First-principles data

Si0.5Ge0.5(100)(2×1) with two F per dimer (one on each atom), etch step F2(g) → F (on a further Si and a further Ge) + F (on a further Si), with the surface's Si-Ge parted (the first reaction of F2 near the Si-Ge dimer bond of (*GeF)(*Si)2SiF), near the site: one Ge that starts bonded to F at 1.75, Si at 2.40, Si at 2.47 and Ge at 2.44 Å, 1.22 nm² cell
functional: r2SCAN+rVV10
remark: this method missed its lab check on barriers; another bond may react more easily; one random arrangement of the alloy
activation barrier (from the adsorbed state): 0.06 eV
transition-state energy (relative to the separated reactants): -0.20 eV
reverse barrier: 5.44 eV
overall barrier (largest rise from any state to a later one): 0.06 eV

Al_Si substitutional defect near the SiO2/Al0.25Ga0.75N interface, polar-face model, 3.7 Å into the amorphous SiO2 from interface 1, the metal face, (0001), of Al0.25Ga0.75N against SiO2, at a site bonded to 4 O, Fermi level at the VBM of Al0.25Ga0.75N, against fcc Al and Si
functional: DFT (r2SCAN)
remark: one site in one model; not checked against measurements
formation energy (charge -1): 2.41 eV

alpha-gallium nitride, complex formed by a substitutional B impurity at the Ga site and a substitutional Al impurity at the Ga site, charge +1, Cs symmetry, local vibrational mode: the 8th highest of 10 found about its light atoms, in a phonon gap
functional: DFT (r2SCAN)
remark: its lab check passed, but had no case like this; further local modes may be missing
harmonic wavenumber: 409 cm-1
harmonic wavenumber (¹⁰B in place of ¹¹B at the defect's B): 412 cm-1

bare Cu(110) substrate, ordered monolayer of the phosphonic acid C4H11O3P (R-PO(OH)2 → RPO3H* + ½ H2, R = butyl), grafting density 3.72 molecules/nm², 1 per simulation cell
functional: optB88-vdW on rev-vdW-DF2 geometries
remark: this kind of calculation missed its lab check; such changes were mostly too negative; noisy by about 0.05 eV; a thicker slab binds a little more weakly
change in work function on coating: -0.65 eV